First-principles data

Crystal, Symmetry, Functional, Remark, Volume [Å³ per atom]
CrFe2Ru, "I4/mmm, no. 139", PBEsol, doubtful, 11